Within HSE06 + spin-orbit coupling, holes in beta-dicalcium silicate (remark: The holes are so heavy that they may hop rather than move in bands, which the calculation assumes) is found to have a Seebeck coefficient at 600 K and a carrier concentration of 1e+18 cm⁻³ of 815 uV/K, a Seebeck coefficient at 600 K and a carrier concentration of 1e+19 cm⁻³ of 616 uV/K, a Seebeck coefficient at 600 K and a carrier concentration of 1e+20 cm⁻³ of 418 uV/K and a Seebeck coefficient at 600 K and a carrier concentration of 1e+21 cm⁻³ of 217 uV/K. Within r2SCAN + spin-orbit coupling, holes in WZ aluminum arsenide is found to have a Seebeck coefficient at 900 K and a carrier concentration of 1e+18 cm⁻³ of 650 uV/K, a Seebeck coefficient at 900 K and a carrier concentration of 1e+19 cm⁻³ of 453 uV/K, a Seebeck coefficient at 900 K and a carrier concentration of 1e+20 cm⁻³ of 264 uV/K and a Seebeck coefficient at 900 K and a carrier concentration of 1e+21 cm⁻³ of 118 uV/K.